Calculated properties

rhombohedral Sn6GePb9 (R3m)
functional: DFT (PBE)
density of electronic states g(E) within roughly 0.4 eV on either side of the Fermi level: 0.281 states/eV per atom

ScInN2 (C2/m), -0.75% biaxial strain in the (001) plane
functional: DFT (PBEsol)
longest Sc bond length in the first coordination shell: 2.290 angstrom
out-of-plane strain ε⊥ for the (001) orientation: 0.605 %